Computed values

Si(001)-(2×1):H surface (termination intact outside the sites involved), band of the umbrella of SiH3 bonded to Ge (mixed with the umbrella of SiH3 bonded to Si; one mode per cell) at the reacting site after the step Si2H6(g) → SiH3* + SiH3* (at neighbouring atoms of two dimers in one row (bare Si and bare Ge)), lateral cell size 2.4 nm²; DFT-PBEsol (remark: the product may have lower forms); harmonic wavenumber 793 cm-1
α-cristobalite SiO2(101) with 4.9 single silanols per nm², band of the O-H stretch of weakly hydrogen-bonded OH bonded to Si (the higher in wavenumber of 2 such; 2 modes per cell) at the reacting site before the step O-HfCl3* + N2H4 → O-HfCl2(NHNH2)* + HCl (earlier: HfCl4 binds at O-H and loses Cl as HCl), 1.6 nm² cell; rev-vdW-DF2 (remark: such values missed their lab check in r2SCAN+rVV10); harmonic wavenumber (intensity-weighted mean) 3644 cm-1